crystal	space group	case	method	remark	result
orthorhombic HfSn3O8	Pmmm, no. 47	-	vdW-DF-C09	doubtful: it includes the strain energy of another functional's geometry	formation energy -2.27 eV/atom
monoclinic ordered Al0.25Ga0.75Te0.375Se0.375S0.25	Pm, no. 6	-	GLLB-SC	-	electron effective mass 0.56 m_e
tetragonal YGa2AlN4	P-42m, no. 111	-	WC	-	formation energy -0.86 eV/atom
tetragonal WCoCuAl	P4mm, no. 99	+2% uniaxial deformation along [100]	PBEsol	-	volume 12.6 Å³/atom